1. CuNi7 (Fm-3m, cubic): DFT-r2SCAN crystallographic density D_x 9.286 g cm⁻³, average nearest-neighbor distance 2.466 angstrom, a 6.975 angstrom, ⟨d_NN⟩ (Cu site, 12-fold coordination) 2.466 angstrom
2. ZnCo3C (Pm-3m, cubic): HSEsol (remark: doubtful) mean atomic volume 10.1 A^3/atom